Simulation summary

MS-PBEl predicts that BeCd$_{3}$SeTe$_{3}$ (Pmm2) has a hole eff. mass (directional harmonic avg.) of 0.220 mₑ.